Crystal  Symmetry  Theory  Result
Zn5TeSe4  I-4m2  the study of doping limits (r2SCAN+rVV10, against HSE06's band edges)  n-type doping limit below the conduction band minimum 0.05 eV; p-type doping limit relative to the valence band maximum -0.46 eV
CaAs2P  P-1  the study of doping limits (r2SCAN, against HSE06's band edges)  n-type doping limit below the conduction band minimum -0.56 eV; p-type doping limit relative to the valence band maximum -1.00 eV
SrSnN2  Pna21  the study of doping limits (r2SCAN, against HSE06's band edges)  n-type doping limit below the conduction band minimum -0.56 eV; p-type doping limit relative to the valence band maximum 0.94 eV
BiIn2GaS6  P21/m  the study of doping limits (r2SCAN+rVV10, against HSE06's band edges)  n-type doping limit below the conduction band minimum 0.31 eV; p-type doping limit relative to the valence band maximum 0.79 eV
CdSb4Te7  P-3m1  the study of doping limits (r2SCAN+rVV10, against HSE06's band edges)  n-type doping limit below the conduction band minimum 0.378 eV; p-type doping limit relative to the valence band maximum 0.11 eV
ordered Cu2Hg0.6Zn0.4GeS4  C2  the study of doping limits (r2SCAN, against HSE06's band edges)  n-type doping limit below the conduction band minimum 0.52 eV; p-type doping limit relative to the valence band maximum 0.27 eV
Cs2SnF6  P-3m1  the study of doping limits (r2SCAN, against HSE06's band edges)  n-type doping limit below the conduction band minimum 0.72 eV; p-type doping limit relative to the valence band maximum 0.64 eV; lower of the n-type and p-type doping limits 0.64 eV
Cu2SiSe2S  Cmc21  the study of doping limits (r2SCAN, against HSE06's band edges)  n-type doping limit below the conduction band minimum 1.041 eV; p-type doping limit relative to the valence band maximum -0.50 eV
Na2ZrO3  C2/c  the study of doping limits (r2SCAN, against HSE06's band edges)  n-type doping limit below the conduction band minimum 0.60 eV
Sr5O4  I4/m  the study of doping limits (r2SCAN, against HSE06's band edges)  n-type doping limit below the conduction band minimum 0.435 eV; p-type doping limit relative to the valence band maximum -0.49 eV
ordered CuGaSe0.5S1.5  C2  the study of doping limits (r2SCAN, against HSE06's band edges)  n-type doping limit below the conduction band minimum 0.632 eV; p-type doping limit relative to the valence band maximum -0.27 eV
BaTm2O4  Cmcm  the study of doping limits (r2SCAN, against HSE06's band edges)  n-type doping limit below the conduction band minimum -0.40 eV; p-type doping limit relative to the valence band maximum 0.65 eV